Computed values

According to r2SCAN, a gallium dangling bond back-bonded to three arsenic atoms near the interface of HfO2 with the (110) surface of GaAs (0.9 Å into the GaAs from interface 1, its upper (110) face against HfO2) (remark: one site in one model; shallow levels aren't counted) has a stable charge with the Fermi level at the VBM of GaAs of 1 e and a stable charge with the Fermi level at the CBM of GaAs of -1 e.
At the LAK on r2SCAN geometries level, boron-doped Si3Ge (P-4m2) containing 3.8×10²⁰ cm⁻³ of substitutional B_Ge (3.12% of that sublattice) (chemically ordered alloy, periodic neutral impurities, r2SCAN lattice of the undoped host, spin-orbit coupling neglected) (remark: the same calculation in HSE06 missed its lab check) shows an optical effective mass (undoped host with as many holes in rigid bands) of 0.340 m_e and a unscreened plasma energy (undoped host with as many holes in rigid bands) of 1.24 eV.
At the transition-state theory on ωB97M-V//r2SCAN+rVV10 level, tetrakis(dimethylamido)hafnium adsorbed on 4H-SiC(0001), with one H on each top Si atom (0.98 nm² cell, gas at 10 Pa) (remark: not checked against measurements; on the hexagonally stacked one of this polytype's two terraces) shows a log10 of the equilibrium fractional coverage by the intact molecule, ignoring reactions (250 °C) of -8.8.
According to PBE0-D3(BJ) on r2SCAN+rVV10 geometries, the reaction Zn-O + H2O → Zn-OH + H-O of one molecule with one Zn-O bond in InGaZnO4 glass (single 2.05 Å bond chosen for low ETS, 4 O around the attacked Zn, 2 Ga and 2 Zn around the leaving O, whose other bonds make 99°, 113° and 126° with this one) (remark: a learned potential made the glass) has a theoretical gap of the cell at Γ (before the molecule comes) of 3.34 eV, a theoretical gap of the cell at Γ (with the molecule beside it, before it reacts) of 3.44 eV, a theoretical gap of the cell at Γ (at the transition state) of 3.31 eV and a theoretical gap of the cell at Γ (in the product) of 3.40 eV.
According to r2SCAN with spin–orbit coupling + Boltzmann transport with a constant mean free path, ScPdSi (Pnma, orthorhombic) (geometry optimized at the r²SCAN level, axis convention b < a < c) (remark: not checked against measurements) has a transverse orbital magnetoresistance Δρ/ρ (averaged over three axes, with field times mean free path at 100 T nm) of 2.3 %, a transverse orbital magnetoresistance Δρ/ρ (averaged over three axes, with field times mean free path at 1000 T nm) of 62 %, a longitudinal orbital magnetoresistance Δρ/ρ (averaged over three axes, with field times mean free path at 100 T nm) of 0.82 % and a longitudinal orbital magnetoresistance Δρ/ρ (averaged over three axes, with field times mean free path at 1000 T nm) of 18 %.
At the HSE06 level, V_O in amorphous In-Ga-Zn-O (In:Ga:Zn = 4:1:1 at. ratio) (model 7 (174 atoms/cell), Fermi level at EC, reservoir ½O2) (remark: a learned potential made the glass; not checked against measurements; corrected for the glass's own relaxation) shows a formation energy at the most stable site (charge 0) of 2.44 eV.
According to RPBE on r2SCAN geometries, substitutional iridium on an nickel site in a-Ni60Nb40 (site-averaged) (remark: not checked against measurements; a learned potential made the glass; only 2 sites gave a value; sites were chosen for an easy hop of the host's atom) has a binding energy to a neighbouring Ni vacancy (positive if they attract) of 0.14 eV and a barrier to hop into a neighbouring Ni vacancy of 0.36 eV.
At the r2SCAN+rVV10 level, an α-In2Se3-type In2S3 monolayer (at +2% biaxial strain, in a form that is polar, but stacked as AbBaC, on the polar form's lattice) (remark: not checked against measurements) shows an energy relative to the polar form of 3.60 meV per 5-atom cell.
According to LDA on PBEsol geometries, random substitution of silicon by niobium in NbSi2 (P6_222, hexagonal) (9% of Si sites, equivalent to 5.8 per 100 total lattice sites) has a density of states at the Fermi level of 0.41 states/(eV atom).
According to r2SCAN-D4//PBE0-D3(BJ), the gas-phase reaction TiI4 → TiI3 + I (remark: not checked against measurements) has a reaction enthalpy at 298 K of 257.4 kJ/mol.
According to r2SCAN ΔSCF on r2SCAN+rVV10 geometries, a C atom (in C6H6N; bonded to H and 2 C, and to W of the surface; C-C 1.46 to 1.47 Å, C-surface W 2.18 Å; one of 3 alike) of the adsorbed product of the step aniline → NHPh* + H* (aniline dissociates at a bond to H) on adsorbate-free W(110) (coverage 0.88 × 10¹⁴ cm⁻²) (remark: its lab check passed, but had no case like this; the product may have lower forms) has a core-level C 1s binding energy (from the Fermi level, calibrated to one measured line) of 283.92 eV.
At the r2SCAN+rVV10 level, HfCp(NMe2)3 adsorbed on bare RuAl(110) (adsorbed without dissociation, 1.00/nm²) (remark: partly dissociated, with a bond stretched by over 18%; at best metastable, as a reacted form is lower in r2SCAN+rVV10) shows a largest change in Hf-N bond length on adsorption of 0.114 Å and a largest change in C-C bond length on adsorption of 0.106 Å.